With r2SCAN+rVV10, we obtain for zb-AlN:Y with Y on 16.7% of cation sites (stress-free, one quasi-random Al40Y8N48 cell) (remark: not checked against measurements) a ΔE vs. wurtzite (B4) of 81.9 meV per formula unit.